Computed values

hybrid DFT (HSE06) run on (110)-oriented OTi₂Zn surface (No. 63), film 8.7 angstroms in thickness finished: theoretical band gap = 0.00 eV
hybrid DFT (HSE06) run on (101̄0)-oriented Ir₃Ti₄ surface (No. 176), film 12.9 angstroms in thickness finished: theoretical band gap = 0.00 eV
MS1 run on Tl2O2ClBr (Pmm2), sheet, 3 layers finished: theoretical band gap = 0.56 eV
hybrid DFT (HSE06) run on CaMn₂NP (No. 63) finished: theoretical band gap = 0.00 eV
DFT (PBEsol) run on (112̄0)-oriented BGaN₂ surface (No. 156), film 8.6 angstroms in thickness finished: theoretical band gap = 2.14 eV
DFT (r2SCAN) run on (100)-oriented AgGaMg₂Se₄ surface (No. 121), film 6.0 angstroms in thickness finished: theoretical band gap = 1.77 eV
HISS+SOC run on RhRuTiZn, slab model of the (110) surface, slab thickness of about 9 Å finished: theoretical band gap = 0.00 eV
hybrid DFT (HSE06) run on Sc4PdZnGa2 (R-3m), (11-20) surface, 11.7 Å film finished: theoretical band gap = 0.00 eV
vdW-DF-cx run on Mg2Sc2Zr, (001) film, about 11 Å thick (on the ordered crystal's own axes) finished: theoretical band gap = 0.00 eV
DFT (r2SCAN) run on (100)-oriented Cl₄CrRb₂ surface (No. 139), film 12.4 angstroms in thickness finished: theoretical band gap = 0.00 eV
hybrid DFT (HSE06) run on CsHSe (No. 11) finished: theoretical band gap = 3.67 eV
vdW-DF-cx run on AlCu₂InSe₄ (No. 121) (remark: doubtful: the gap is so narrow that the bands may be crossed or inverted) finished: theoretical band gap = 0.10 eV
DFT (PBEsol) run on (100)-oriented LaNiP₂Rh surface (No. 129), film 10.2 angstroms in thickness finished: theoretical band gap = 0.00 eV
HSE06+D3 run on Br₃Sc (No. 148), two-dimensional (2D) nanosheet, thickness 1 layer finished: theoretical band gap = 4.48 eV [measured: bulk Br3Sc (R-3): optical gap 3.5 eV (p to d band edge, approximate, optical absorption)]
DFT (r2SCAN) run on (112̄0)-oriented Ag₃Al₃Co surface (No. 160), film 4.3 angstroms in thickness finished: theoretical band gap = 0.00 eV
rSCAN run on SrAuSbTe3 (P21/m) finished: theoretical band gap = 0.44 eV
HSE12s run on (110)-oriented GeRh₂Zn surface (No. 225), film 4.2 angstroms in thickness finished: theoretical band gap = 0.00 eV
HISS run on Al₅NbTi₂ (No. 139) finished: theoretical band gap = 0.00 eV
hybrid DFT (HSE06) run on Cd₂Hg₂Se₂Te₃Zn (No. 8) finished: theoretical band gap = 0.77 eV
hybrid DFT (HSE06) run on AsCa₂CdSb (No. 36) finished: theoretical band gap = 1.33 eV
hybrid DFT (HSE06) run on BeSe₄Zn₃ (No. 215) finished: theoretical band gap = 2.92 eV
HSE12s run on Mo2Si3C5 (Imm2), (010) surface, 22.9 Å film finished: theoretical band gap = 0.00 eV
hybrid DFT (HSE06) run on Mg3Hf2TaN6 (C2/m), (100) surface, 19.9 Å film finished: theoretical band gap = 0.00 eV
DFT (PBEsol) run on CoGa₃Ge₂La₃ (No. 189) finished: theoretical band gap = 0.00 eV
hybrid DFT (HSE06) run on TiV2N (P4/nmm), (100) surface, 9.0 Å film finished: theoretical band gap = 0.00 eV
HSE06+D3 run on HfTiS2Se2 (Pm) finished: theoretical band gap = 0.55 eV
hybrid DFT (HSE06) run on Ga2PSb (I-42d), (110) surface, 16.3 Å film finished: theoretical band gap = 1.41 eV
HISS run on (010)-oriented La₅Sb₆Y surface (No. 12), film 20.4 angstroms in thickness finished: theoretical band gap = 0.00 eV
HISS run on Al₃Ga₃Mn₂ (No. 21) finished: theoretical band gap = 0.00 eV
vdW-DF-cx run on AsSb₃Sc₆Se₂ (No. 12) finished: theoretical band gap = 0.00 eV
HSE03 run on AsCa₂H (No. 129) finished: theoretical band gap = 1.31 eV
DFT (LDA) run on Cu₂La (No. 141) finished: theoretical band gap = 0.00 eV